Calculated properties

interstitial O near the interface of monoclinic ZrO2(001) on amorphous SiO2 (2.4 Å into the monoclinic ZrO2 from interface 1, bonded to 1 O at charge +2, bonded to 1 Si + 1 Zr at charge -2) was studied in hybrid DFT (HSE06) (remark: one site in one model; includes a wider rearrangement of the stack; the defect moves or rebonds away from this site; not converged with the cell's size; its depth differs with its charge; this method missed its lab check), where its Et − EV (+2/0, m-ZrO2) equals 2.21 eV, its (+2/0) charge transition level below the CBM of monoclinic ZrO2 equals 3.00 eV, its Et − Ev (+2/0), a-SiO2 equals 2.75 eV and its Ec − E(+2/0), amorphous SiO2 equals 4.72 eV.